Calculations on the inverse spinel CuGa2O4(101) surface [Imma, #74] (half a plane of Cu termination above Ga) with r2SCAN meta-GGA yield an energy of the lowest unoccupied surface state below the CBM of 0.81 eV and a scalar surface stress ½ Tr f (positive if tensile) of -1.1 N/m. With r2SCAN meta-GGA, we obtain for the pyrite-type OsS2(111) surface [Pa-3, #205] (3 S termination above S, from the bulk band edges) a conduction band minimum below the vacuum level of 6.17 eV. Calculations on O(i) in scheelite ZrGeO4 with r2SCAN with HSE06 band edges yield a no. of unpaired e⁻ (charge +2) of 0.00, a no. of unpaired e⁻ (charge +1) of 1, a no. of unpaired e⁻ (charge 0) of 0.00 and a no. of unpaired e⁻ (charge -2) of 0.00. With HSE06 hybrid DFT, we obtain for the monoclinic BaZrSi2O7(100) surface [P21/c, #14] (O termination above O and Si, from the bulk band edges) a conduction band minimum below the vacuum level of 1.40 eV. Calculations on a random alloy of Cd0.75Sn0.25Se [P63mc] with HSE06 hybrid DFT (remark: The cell didn't keep the structure that is given, since its atoms moved up to 1.1 Å from their sites, so its values are those of a distorted form) yield a theoretical energy gap including spin-orbit interaction of 1.42 eV. Calculations on P(As) in monoclinic Cd2Si2AsP3 [C2, #5] (optimal growth conditions for forming the defect) with r2SCAN with HSE06 band edges yield an energy of defect formation with the Fermi level at the gap centre of -0.02 eV. Calculations on Fe(Sn) in orthorhombic ZnSn2O5 [Cmcm, #63] with r2SCAN with HSE06 band edges (remark: further charges may be stable) yield a no. of unpaired e⁻ (charge +1) of 3, a no. of unpaired e⁻ (charge 0) of 4 and a no. of unpaired e⁻ (charge -1) of 5. With r2SCAN with HSE06 band edges, we obtain for Cl on O's site in Ca4NiO6 [R-3c] (remark: further charges may be stable) a no. of unpaired e⁻ (charge +1) of 0.00 and a no. of unpaired e⁻ (charge 0) of 1. With r2SCAN+rVV10 with HSE06 band edges, we obtain for Cl(S) in I-Cu2WS4 [I-42m, #121] a photoluminescence linewidth at 300 K for recombination of a valence-band hole with the defect in charge state 0 of 0.26 eV. With r2SCAN+U, we obtain for the monoclinic ZnVP2O7(010) surface [P21/c, #14] (Zn termination above V) a surface formation energy of 1.04 J/m2. Calculations on La(Sr) in trigonal SrCa2O3 [P-3m1, #164] (optimal growth conditions for forming the defect) with r2SCAN with HSE06 band edges yield a formation energy at the VBM for charge state +1 of -3.84 eV. With r2SCAN with HSE06 band edges, we obtain for F on S's site in AgPS [Pnma] (in the growth that favours it most) a formation energy at the VBM for charge state +1 of 0.71 eV and a formation energy at the VBM for charge state -1 of 1.75 eV.